DFT results

Task: estimate the HISS result for the Si vacancy (V_Si) near the SiO2/4H-SiC(1-100) interface (1.9 Å inside the 4H-SiC as measured from interface 1, site with 4 bonds to C) (remark: one site in one model; a metastable level in HSE06; the same calculation in HSE06 missed its lab check).
Answer: -1/-2 CTL referenced to the 4H-SiC VBM 2.89 eV